Computed values

We ran r2SCAN+rVV10 on tetragonal ordered Ba0.5Sr0.5S (space group P4/nmm, No. 129) and found that its electrons per atom (filled shells, Ba 5p) is 6.0, its band centre from the valence band top (filled shells, Ba 5p) is -11.39 eV, its electrons per atom (filled shells, S 3p) is 5.5 and its band centre from the valence band top (filled shells, S 3p) is -0.90 eV.
When orthorhombic Sc2ZrRh3 (space group Cmmm, No. 65) is calculated with r2SCAN, the electrons per atom (filled shells, Sc 3d) is 1.7, the band centre from the Fermi level (filled shells, Sc 3d) is -2.84 eV, the electrons per atom (filled shells, Zr 4d) is 2.9, the band centre from the Fermi level (filled shells, Zr 4d) is -3.25 eV, the electrons per atom (filled shells, Rh 4d) is 8.4 and the band centre from the Fermi level (filled shells, Rh 4d) is -3.17 eV.
When YFe5Ga7 (space group Imm2) is calculated with r2SCAN, the electrons per atom (filled shells, Y 4d) is 2.4, the band centre from the Fermi level (filled shells, Y 4d) is -2.76 eV, the electrons per atom (filled shells, Fe 3d) is 6.8, the band centre from the Fermi level (filled shells, Fe 3d) is -2.59 eV, the electrons per atom (filled shells, Ga 4s) is 1.1 and the band centre from the Fermi level (filled shells, Ga 4s) is -6.87 eV.
When rhombohedral KNiAsO4 (space group R-3, No. 148) is calculated with r2SCAN+U, the electrons per atom (filled shells, K 3p) is 6.0, the band centre from the valence band top (filled shells, K 3p) is -11.65 eV, the electrons per atom (filled shells, Ni 3d) is 8.2, the band centre from the valence band top (filled shells, Ni 3d) is -2.20 eV, the electrons per atom (filled shells, As 4s) is 0.5 and the band centre from the valence band top (filled shells, As 4s) is -8.65 eV.
When cubic GdPt4In (space group F-43m, No. 216) is calculated with r2SCAN, the electrons per atom (filled shells, Gd 5d) is 2.2, the band centre from the Fermi level (filled shells, Gd 5d) is -3.56 eV, the electrons per atom (filled shells, Gd 4f) is 7.1, the band centre from the Fermi level (filled shells, Gd 4f) is -5.41 eV, the electrons per atom (filled shells, Pt 5d) is 8.9 and the band centre from the Fermi level (filled shells, Pt 5d) is -3.51 eV.
We ran r2SCAN on monoclinic BaZn2(PO4)2 (space group P2_1/c, No. 14) and found that its electrons per atom (filled shells, Ba 5p) is 6.0, its band centre from the valence band top (filled shells, Ba 5p) is -10.26 eV, its electrons per atom (filled shells, Zn 3d) is 9.9, its band centre from the valence band top (filled shells, Zn 3d) is -3.76 eV, its electrons per atom (filled shells, P 3p) is 1.0 and its band centre from the valence band top (filled shells, P 3p) is -4.87 eV.
We ran r2SCAN on tetragonal Ag2GaBO4 (space group I-4, No. 82) and found that its electrons per atom (filled shells, Ag 4d) is 9.9, its band centre from the valence band top (filled shells, Ag 4d) is -2.05 eV, its electrons per atom (filled shells, Ga 4s) is 0.5, its band centre from the valence band top (filled shells, Ga 4s) is -7.40 eV, its electrons per atom (filled shells, Ga 4p) is 0.9 and its band centre from the valence band top (filled shells, Ga 4p) is -5.03 eV.
We ran r2SCAN+rVV10 on triclinic C16H24MgN2O8 (space group P-1, No. 2) and found that its electrons per atom (filled shells, O 2p) is 4.8 and its band centre from the valence band top (filled shells, O 2p) is -2.90 eV.
When hexagonal MgPdAu6 (space group P-6m2, No. 187) is calculated with r2SCAN, the electrons per atom (filled shells, Pd 4d) is 9.5, the band centre from the Fermi level (filled shells, Pd 4d) is -2.24 eV, the electrons per atom (filled shells, Au 5d) is 9.8 and the band centre from the Fermi level (filled shells, Au 5d) is -4.48 eV.
When orthorhombic Pd2SnP (space group Pnma, No. 62) is calculated with r2SCAN, the electrons per atom (filled shells, P 3p) is 3.5 and the band centre from the Fermi level (filled shells, P 3p) is -4.37 eV.
When monoclinic CsCrAs2O7 (space group P2_1/c, No. 14) is calculated with r2SCAN+U, the electrons per atom (filled shells, As 4p) is 1.2, the band centre from the valence band top (filled shells, As 4p) is -5.56 eV, the electrons per atom (filled shells, O 2p) is 5.0 and the band centre from the valence band top (filled shells, O 2p) is -3.20 eV.
When CsBC3BrF9 (space group P213) is calculated with r2SCAN, the electrons per atom (filled shells, Br 4p) is 5.3, the band centre from the valence band top (filled shells, Br 4p) is -0.58 eV, the electrons per atom (filled shells, F 2p) is 5.4 and the band centre from the valence band top (filled shells, F 2p) is -4.62 eV.